crystal	symmetry	case	theory	remark	result	measured
MoN2V	P-6m2, #187	(11-20) slab, 5.6 Å thick film	EV93	-	electron work function 3.8 eV	-
Co2FeNi4Pd	P-4m2, #115	Fe_{Ni}^× (next to 4 Co, 4 Ni and 4 Pd), 32-site supercell, all Δμ = 0 relative to the elemental phases	SevenNet-l3i5 (machine-learned potential)	-	E_f -0.2 eV	-
Ir5Rh4	I4/mmm, #139	(001) slab, 5.7 Å thick film	PBEsol	doubtful	electronic density of states near the Fermi level (within about 0.2 eV) 1.438 states/eV per atom	-
rock-salt MgSe	Fm-3m	Be substituting for Mg, 1 in 27	PBEsol	-	calculated largest gap near EF 1.706 eV; calculated HOMO-LUMO gap 1.706 eV	undoped MgSe (zincblende, F-43m): band gap 4.0 eV
Ba3LaS4	P2/c, #13	Va_{Ba}^× (site 3 of 3), 32 atoms per supercell	PBEsol	-	electronic density of states near the Fermi level (within about 0.4 eV) 0.233 states/eV per atom	-
Sc3Se2Te2	P-1, #2	Y_{Sc} (next to 3 Se and 3 Te), sublattice concentration 1/12	PET-OMat-S (machine-learned potential)	-	substitutional energy -0.4 eV	-
BaO12Sc2Se4	P-1, #2	Bi_{Se} (site 2 of 2), sublattice concentration 1/8	r2SCAN	-	net spin magnetic moment per cell 1 μB; maximum local spin moment 0.291 μB	-
Pd2ZnIn2	P4/mbm	(100) surface, 10.3 Å film	PET-OMAD-S (machine-learned potential)	-	surface energy γ 1.4 J/m^2	-